First-principles data

formula & space group & functional & average distance from the Sn site to its 4 nearest neighbors [Å] \\
\hline
SnSiGeO6 & P2 & GGA-PBE & 1.947 \\
GeSnO$_4$ & P2$_1$, monoclinic & GGA-PBE & 1.981 \\
SnSiO$_4$ & P2, monoclinic & GGA-PBEsol & 1.938 \\
SnO2 & C2 & GGA-PBE & 1.970 \\